First-principles data

| compound | symmetry | system | functional | remark | fraction of the mode's kinetic energy on one N atom 1.78 Å from the defect P atom | fraction of the mode's kinetic energy on one N atom 1.71 Å from the defect P atom | fraction of the mode's kinetic energy localized on the defect's P atom | fraction of the mode's kinetic energy localized on the defect's F atom |
|---|---|---|---|---|---|---|---|---|
| wurtzite GaN | P63mc | P on N's site next to interstitial F, charge +3, C1 symmetry, local vibrational mode: the 2nd highest of 5, in a phonon gap | DFT (r2SCAN) | the structure may be metastable in r2SCAN | 0.44 | 0.29 | 0.06 | 0.05 |